* Ni2ZrGe2(100) surface (space group I4/mmm), 3.8 Å slab: HSE12s density of states N(E) averaged over approximately E_F ± 0.2 eV 0.449 states/eV per atom
* Ti5Nb(010) surface (space group Amm2), 9.8 Å slab: GGA-PBEsol density of states N(E) averaged over approximately E_F ± 0.2 eV 1.539 states/eV per atom
* Hf2CuZn6 (space group P-3m1): BEEF-vdW density of states N(E) averaged over approximately E_F ± 0.2 eV 0.613 states/eV per atom
* Y6Al2N (space group Fm-3m), (111) surface, 11.0 Å film: r²SCAN+SOC density of states N(E) averaged over approximately E_F ± 0.2 eV 1.008 states/eV per atom
* CaMgAu2, (10-10) film, about 9 Å thick (on the ordered crystal's own axes): GGA-PBEsol density of states N(E) averaged over approximately E_F ± 0.2 eV 0.423 states/eV per atom
* CaGe3, (101)-oriented slab, ~13 Å thick, outermost Ge replaced by Ga: r²SCAN density of states N(E) averaged over approximately E_F ± 0.2 eV 0.325 states/eV per atom
* Sc5Pd4Zn(110) surface (space group P4/mmm), 6.9 Å slab: GGA-PBEsol density of states N(E) averaged over approximately E_F ± 0.2 eV 0.815 states/eV per atom
* CaY2Te3, (010)-oriented slab, ~9 Å thick, outermost Ca replaced by Mg: rMS-RPBEl density of states N(E) averaged over approximately E_F ± 0.2 eV 0.541 states/eV per atom